First-principles data

[PBEsol] Al3Ga3As2N4 in #8: mean nearest-neighbour (NN) distance of nitrogen for a coordination number of 4 = 1.953 Å, mean nearest-neighbour (NN) distance of arsenic for a coordination number of 4 = 2.427 Å